compound	system	functional	remark	C_Q(¹⁷O) [MHz]
amorphous InGaZnO4 of low density (5.53 g/cm³)	O atom (bonded to 2 Ga and 1 Zn at 1.84 to 2.01 Å), defect-free, quenched sample 5	LAK on r2SCAN geometries	such values missed their lab check; a learned potential made the glass	4.17